| Crystal | System | Functional | Remark | Result |
|---|---|---|---|---|
| amorphous SiO2 with 4.1 OH per nm² | reaction [C2H3O2]* + MoO2Br2 → Br* + [C2H3O2]MoO2Br at a full inhibitor layer of acetic acid (bound by AcOH + OH* → C2H3O2* + H2O; 3.4 per nm²), less one molecule per cell,, 1.45 nm² cell, gas at 10 Pa | transition-state theory on optB88-vdW//r2SCAN+rVV10 | not checked against measurements; one patch of a glass that a learned potential made; the slab has a lower form; with estimated vibrations | log10 of the net rate per site in s⁻¹, ignoring competing reactions (250 °C) -9.7; log10 of the net rate per site in s⁻¹, ignoring competing reactions (400 °C) -7.7; log10 of the net rate per site in s⁻¹, ignoring competing reactions (550 °C) -6.4 |
| amorphous HfO2 with 6.7 OH per nm² | reaction O-H* + HfCp2Me2 → O-Hf(C5H5)Me2* + CpH (HfCp2Me2 = bis(cyclopentadienyl)dimethylhafnium) at a full inhibitor layer of bis(dimethylamino)dimethylsilane (bound by SiMe2(NMe2)2 + H* → SiC4H12N* + C2H7N; 1.7 per nm²), less one molecule per cell,, 1.19 nm² cell | ωB97M-V//r2SCAN+rVV10 | not checked against measurements; from a constrained structure, not a true saddle; one patch of a glass that a learned potential made | transition-state energy (relative to the separated reactants) 0.92 eV; activation barrier (from the adsorbed state) 2.22 eV; shift of the transition-state energy by the inhibitor (inhibited less uninhibited surface, each at its best site) 0.87 eV |
| polar orthorhombic (Pca21) Hf0.5Zr0.5O2 with Ce on 6.25% of the cation sites | (001) film at -3% biaxial strain, one quasi-random Hf15Zr15Ce2O64 cell | r2SCAN+rVV10 | - | effective coordination number of O 3.4; mean bond length of O 2.120 Å |
| a-InGaZnO4 obtained at a quenching rate of 270 K ps⁻¹ | O atom (neighbours Zn at 1.91 Å (which has 4 O), Zn at 1.92 Å (5 O), In at 2.03 Å (5 O)), quenched sample no. 3, free of defects, convolved with a 1 eV broadening function, energies calibrated on the observed peak of ZnO | LAK with a full core hole on r2SCAN geometries | not checked against measurements; a learned potential made the glass | peak cross-section of the O K-edge absorption (1st of 4 peaks) 0.87 Mb; peak cross-section of the O K-edge absorption (2nd of 4 peaks) 0.76 Mb; peak cross-section of the O K-edge absorption (3rd of 4 peaks) 0.55 Mb; peak cross-section of the O K-edge absorption (4th of 4 peaks) 0.55 Mb |
| gallium(III) nitride (GaN) | B on the Ga site adjacent to a vacant Ga site, N↑ − N↓ equivalent to 2 μB at q = -1 and 1 μB at q = -2 | r2SCAN + one-dimensional multiphonon theory with HSE06 coupling | such values missed their lab check badly, and real capture can be far faster | direct multiphonon capture cross-section at 300 K (electron capture at charge -1) 2.3e-21 cm² |
| the gas-phase dissociative electron attachment e⁻ + GaMe2(CH2Ph) → GaMe(CH2Ph)⁻ + CH3 | - | B2GP-PLYP-D3(BJ)//ωB97X-D3(BJ) | not checked against measurements | thermochemical threshold energy at 0 K 1.81 eV |
| pristine W(110) | MoCl5 adsorbed on a full inhibitor layer of diethyl sulfide (bound by Et2S → C2H5S* + C2H5*; 2.7 per nm²), less one molecule per cell,, 1.48 nm² periodic slab model | r2SCAN+rVV10 | not checked against measurements; the inhibitors move aside, over an unknown barrier | molecular adsorption energy (negative if bound) -6.03 eV |
| the reaction cyclo[CH2CH2CH2CHCHCH]* → chd* + H* on Ru(10-11) | chd: 1,3-cyclohexadiene | optB88-vdW//rev-vdW-DF2 | not checked against measurements | reaction energy (each species adsorbed separately) -0.44 eV |
| loss of one H atom from adsorbed CHCC to the Mo(111) surface, leaving CCC* and H* | - | harmonic transition-state theory on r2SCAN+rVV10//rev-vdW-DF2 | the same calculation in rev-vdW-DF2 missed its lab check on barriers | log10 of the forward rate constant in s⁻¹ (200 °C) 0.6; log10 of the forward rate constant in s⁻¹ (300 °C) 2.7; log10 of the forward rate constant in s⁻¹ (400 °C) 4.2; log10 of the backward rate constant in s⁻¹ (300 °C, per site at unit coverages) 6.5 |
| amorphous In-Ga-Zn oxide (In:Ga:Zn = 4:2:3) | O atom (bonded to 2 In and 2 Zn; 2.48 Å from the defect) at an O vacancy holding one H (charge +1; as H on metal; the missing O was bonded to 3 In and 1 Zn; nearest metals In at 2.1 Å, In at 2.3 Å, Zn at 2.4 Å, In at 2.7 Å and Zn at 3.1 Å) | DFT-r2SCAN | not checked against measurements; a learned potential made the glass; without the cell's charged background, about 0.2 eV higher per unit of positive charge; with the core hole its sign may differ | initial-state O 1s binding-energy shift (relative to its element's mean in the defect-free film) -0.33 eV; initial-state O 1s binding-energy shift (relative to the same atom without the defect) 0.18 eV |
| the reaction cyclo[CH(O)CH2CH2CHCHCH]* + O* → cyclo[CH(O)CH2CHCHCHCH]* + OH* on Rh(111) | - | harmonic transition-state theory on r2SCAN+rVV10//rev-vdW-DF2 | the same calculation in rev-vdW-DF2 missed its lab check on barriers; the slab's lower magnetic state isn't used | log10 of the forward rate constant in s⁻¹ (200 °C, per site at unit coverages) -0.6; log10 of the forward rate constant in s⁻¹ (300 °C, per site at unit coverages) 1.8; log10 of the forward rate constant in s⁻¹ (400 °C, per site at unit coverages) 3.5; log10 of the backward rate constant in s⁻¹ (300 °C, per site at unit coverages) 1.7 |
| amorphous Si3N4 with 4.3 NH2 and 4.3 NH per nm² | (cyclopentadienyl)trimethoxohafnium adsorbed on a full inhibitor layer of acetic acid (bound by AcOH + NH2* → C2H3O2* + NH3; 4.3 per nm²), less one molecule per cell,, 1.16 nm² cell | transition-state theory on r2SCAN+rVV10 | not checked against measurements; one patch of a glass that a learned potential made; the slab has a lower form; with estimated vibrations | Arrhenius activation energy of molecular desorption (250 °C) 0.90 eV; log10 of the prefactor of molecular desorption in s⁻¹ (250 °C) 18.3; log10 of the rate constant of molecular desorption in s⁻¹ (150 °C) 7.6; log10 of the rate constant of molecular desorption in s⁻¹ (250 °C) 9.7; log10 of the rate constant of molecular desorption in s⁻¹ (350 °C) 11.1 |
| the reaction SiBr2I* → SiBrI* + Br* on Si-terminated tetragonal WSi2(112) | - | harmonic transition-state theory on RPBE//rev-vdW-DF2 | the saddle is mainly another motion than the bond's breaking | log10 of the forward rate constant in s⁻¹ (200 °C) 8.0; log10 of the forward rate constant in s⁻¹ (300 °C) 8.7; log10 of the forward rate constant in s⁻¹ (400 °C) 9.2; log10 of the backward rate constant in s⁻¹ (300 °C, per site at unit coverages) 5.4 |
| As-site-doped InAs (F-43m) with 5.6×10²⁰ Ge atoms per cm³ (3.12% of that sublattice) | without spin-orbit coupling, r2SCAN+rVV10 cell size and shape kept as before doping, periodically spaced neutral dopants | HSE06 on r2SCAN geometries | not checked against measurements | band velocity relative to the undoped band's (corrected for the array's band folding, at the Fermi surface) 1.02; spectral weight kept by the unfolded band (at the Fermi surface) 85 %; share of the band on Ge (at the Fermi surface) 8.2 %; share of the band on the replaced atom before doping (at the Fermi surface) 2.3 % |
| the reaction SiH3I* → SiH2I* + H* on Si-terminated TaSi2(10-12) | - | harmonic transition-state theory on rev-vdW-DF2 | this method missed its lab check on barriers; it probably has a faster way to split; the saddle is mainly another motion than the bond's breaking | log10 of the forward rate constant in s⁻¹ (200 °C) 11.2; log10 of the forward rate constant in s⁻¹ (300 °C) 11.4; log10 of the forward rate constant in s⁻¹ (400 °C) 11.5; log10 of the backward rate constant in s⁻¹ (300 °C, per site at unit coverages) 3.3; log10 of the reaction probability per collision from the gas (300 °C) -0.8 |
| the gas-phase ion-pair formation e⁻ + SnHI2 → SnI2⁺ (rearranged) + H⁻ + e⁻ | - | B2GP-PLYP-D3(BJ)//ωB97X-D3(BJ) | not checked against measurements | thermochemical threshold energy at 0 K 9.20 eV |
| CH3CH2C adsorbed on the Al-terminated (110) surface of γ-TiAl | - | RPBE//rev-vdW-DF2 | the same calculation in rev-vdW-DF2 missed its lab check | formation energy (against CH4(g) and H2(g)) 3.02 eV |
| a Si dangling bond (backed by three C) with added H near the interface of SiO2 on 4H-SiC(1-100) | 0.4 Å into the 4H-SiC from interface 2 | DFT-r2SCAN | one site in one model; this method missed its lab check | Si-H bond length (charge state 0) 1.471 Å; harmonic Si-H stretch wavenumber (charge state 0) 2288 cm-1; anharmonic Si-H stretch wavenumber (charge state 0) 2224 cm-1; harmonic Si-D stretch wavenumber (charge state 0) 1646 cm-1; anharmonic Si-D stretch wavenumber (charge state 0) 1613 cm-1 |
| interstitial N at the Si-terminated NiSi2(111)/Ta-terminated WC-type TaN(0001) coincidence interface | Γ = 1/0.88 atoms/nm², 7:12 interface supercell, twisted by 10.9°, TaN lattice strained -1% and -1% | RPBE | the same calculation in r2SCAN missed its lab check; an idealized interface, with no sites tried inside the TaN; the conductor would break within itself first | Rice-Wang change in the work of separation per solute atom (negative if embrittling) (solute on the TaN fracture surface) -2.00 eV |
| metal-insulator-metal stack (amorphous HfO2, TaN(001) electrodes, O excess of 4.8 atoms/nm²) | mean line of the regular O atoms 3 to 5.5 Å from the metal in the amorphous HfO2 in a stack | r2SCAN ΔSCF | one small model of the interface; the stack has a lower, rebuilt form; the oxide's binding energies are probably too high | core-level O 1s binding energy (from the Fermi level, calibrated to one measured line) 531.04 eV |
| perovskite cell of 8 CaTiO3 units with co-substitution of 2 Ca by Y and 2 Ti by Al | single SQS, zero stress, space group P1, pseudocubic axes with a ≤ b ≤ c | DFT-PBEsol | the same calculation in PBEsol on the r2SCAN+rVV10 structure missed its lab check | optical permittivity along a 5.56; optical permittivity along b 5.59; optical permittivity along c 5.53 |
| an isolated pair of neutral Tc and Ir atoms | lowest electronic state found, relative to the separate atoms | scalar-relativistic LDA | not checked against measurements | interaction energy (0.35 Å apart) 10970.0 eV; interaction energy (0.4 Å apart) 7519.8 eV; interaction energy (0.45 Å apart) 5224.9 eV; interaction energy (0.5 Å apart) 3695.3 eV; interaction energy (0.6 Å apart) 1991.9 eV; interaction energy (0.7 Å apart) 1143.2 eV |
| single S-for-Ir substitution 2.3 Å under the mixed Al–Ir termination of IrAl(110) | S shifts off the site during geometry optimization | RPBE on rescaled rev-vdW-DF2 geometries | the same calculation in rev-vdW-DF2 missed its lab check on pure metals; metastable, as the impurity lies over 1 eV lower away from the site | substitution energy (S taken from gaseous H2S minus H2, Ir returned to solid Ir) 3.14 eV; segregation energy (from the like site 4.4 Å deep, negative if this site is favored) -0.98 eV |
| polar orthorhombic (Pca21) HfO2 with In on 3.12% of the cation sites and Ta on 3.12% of the cation sites | stress-free, one quasi-random Hf30InTaO64 cell | r2SCAN+rVV10 | not checked against measurements | mean optical permittivity 4.76 |